Simulation summary

amorphous HfO2 with 6.7 OH per nm², reaction O-H* + Hf(NO3)4 → O-Hf(NO3)3* + HNO3 at a full inhibitor layer of acetic acid (bound by AcOH + OH* → C2H3O2* + H2O; 6.7 per nm²), less one molecule per cell,, 1.19 nm² cell, gas at 10 Pa
functional: transition-state theory on optB88-vdW//r²SCAN+rVV10
remark: not checked against measurements; a surface atom is drawn up, over an unknown barrier; from a constrained structure, not a true saddle; one patch of a glass that a learned potential made; with estimated vibrations
base-10 logarithm of the per-site net rate in s⁻¹ at 150 °C, assuming no competing reactions: 0.1
base-10 logarithm of the per-site net rate in s⁻¹ at 250 °C, assuming no competing reactions: 0.8
base-10 logarithm of the per-site net rate in s⁻¹ at 350 °C, assuming no competing reactions: 0.1

amorphous TiO2 carrying chemisorbed O-MoO2(acac)* (from MoO2(acac)2 + O-H*, Hacac eliminated), 4.1 OH per nm², reaction MoO2(acac)* + H2 → (MoO2(acac)·H2)* (with its H-H bond parted), 1.46 nm² cell, gas at 10 Pa
functional: transition-state theory on optB88-vdW//r²SCAN+rVV10
remark: not checked against measurements; a structure isn't fully relaxed; one patch of a glass that a learned potential made; the precursor's own reaction is doubtful; with estimated vibrations
base-10 logarithm of the per-site net rate in s⁻¹ at 150 °C, assuming no competing reactions: -19.8
base-10 logarithm of the per-site net rate in s⁻¹ at 250 °C, assuming no competing reactions: -15.4
base-10 logarithm of the per-site net rate in s⁻¹ at 350 °C, assuming no competing reactions: -13.2
base-10 logarithm of the per-site net rate in s⁻¹ at 450 °C, assuming no competing reactions: -12.8